With LAK on r2SCAN geometries, we obtain for a Ga atom (bonded to 5 O; 3.41 Å from the defect) at interstitial H (charge -1; as a hydroxyl; nearest metals Ga at 2.5 Å, Ga at 2.6 Å, Ga at 2.9 Å, Ga at 3.2 Å and Ga at 3.2 Å) in non-crystalline Ga₂O₃ (remark: such values missed their lab check; a learned potential made the glass; it may ionize in a larger cell; metals trap two of the electrons; the sign means little, as η is near 1) a C_Q (e²qQ/h) of ⁷¹Ga of -11.8 MHz.
With DFT (r2SCAN), we obtain for a Ga atom (bonded to 4 O; 3.94 Å from the defect) at an O vacancy (charge 0; the missing O was bonded to 2 Ga and 1 Zn; nearest metals Ga at 1.6 Å, Zn at 1.7 Å, Ga at 2.8 Å, Zn at 3.0 Å and Ga at 3.2 Å) in amorphous Ga-Zn oxide (Ga:Zn = 1:1) (remark: such values missed their lab check; a learned potential made the glass) a C_Q (e²qQ/h) of ⁷¹Ga of 4.1 MHz and an electric-field-gradient (EFG) asymmetry η of 0.51.